Simulation summary

1. Li2SrTiO4 (Ama2, no. 40): r2SCAN atomic volume 12.1 A^3/atom
2. RbTl4F5 (I4/m, no. 87): HSEsol atomic volume 21.4 A^3/atom